## single N adatom on the bare W termination of WC(0001)
rev-vdW-DF2 results
remark: not checked against measurements
adsorption energy from the free atom (negative if bound): -7.307 eV

## isolated Co adatom on Ru(0001) whose top layer contains Pb at a fraction of 1/4
r2SCAN+rVV10 results
remark: this method missed its lab check on metal adatoms; the adatom is metastable, as it's lower once it enters or rearranges the surface; the slab's magnetism may be an artefact; the added element's arrangement is assumed
adsorption energy from the free atom (negative if bound): -3.550 eV

## lone Pt adatom on Pt(111) strained biaxially by +1.5%
RPBE results
remark: the same calculation in r2SCAN+rVV10 missed its lab check on metal adatoms; the program warned about an electronic state
adsorption energy from the free atom (negative if bound): -4.038 eV

## Pt monomer on Al(100)
r2SCAN+rVV10 results
remark: this method missed its lab check on metal adatoms; the adatom is partly embedded, or the surface buckles under it
adsorption energy from the free atom (negative if bound): -7.855 eV

## single Pb adatom supported on a MoSe$_2$ monolayer sheet
HSE06+D3(BJ)//r2SCAN+rVV10 results
remark: the same calculation in r2SCAN+rVV10 missed its lab check on metal adatoms
adsorption energy from the free atom (negative if bound): -1.285 eV

## individual platinum atom adsorbed on the (111) surface of iridium under an equibiaxial compressive strain of 3%
RPBE results
remark: the same calculation in r2SCAN+rVV10 missed its lab check on metal adatoms
adsorption energy from the free atom (negative if bound): -4.142 eV

## P monomer on W(211)
r2SCAN+rVV10 results
remark: not checked against measurements; the program warned about an electronic state; the slab's magnetism may be an artefact
adsorption energy from the free atom (negative if bound): -6.231 eV

## a single Si adatom on Hf(0001)
r2SCAN+rVV10 results
remark: not checked against measurements; the slab's magnetism may be an artefact
adsorption energy from the free atom (negative if bound): -5.254 eV